{"formula": "VFe4Rh", "sg": "Cmmm, no. 65", "xc": "r²SCAN", "site moments (V) [μB]": -1.91, "site moments (Rh) [μB]": 0.76}
{"formula": "LiSrAmTeO6", "sg": "Pc, no. 7", "xc": "r²SCAN", "site moments (Am) [μB]": 5.48}
{"formula": "GdCrF6", "sg": "R-3, no. 148", "xc": "r²SCAN+U", "site moments (Gd) [μB]": 6.84, "site moments (Cr) [μB]": -2.41}
{"formula": "K2CoSi3O8", "sg": "P1, no. 1", "xc": "r²SCAN+U", "site moments (Co) [μB]": 2.51}